Computed values

elementary step cyclo[C(CH(CH₃)₂)CH(O)CHC(CH₃)CHCH]* + O* -> cyclo[C(CH(CH₃)₂)CH(O)CHC(CH₂)CHCH]* + OH* on the Ru(0001) surface
functional: harmonic transition-state theory on rev-vdW-DF2
remark: this method missed its lab check on barriers
log10 k_fwd (s⁻¹ per site, unit coverages) at 200 °C: 0.8
log10 k_fwd (s⁻¹ per site, unit coverages) at 300 °C: 3.0
log10 k_fwd (s⁻¹ per site, unit coverages) at 400 °C: 4.5
common logarithm of the rate constant of the back reaction in s⁻¹ per site, at 300 °C and unit coverages: 3.6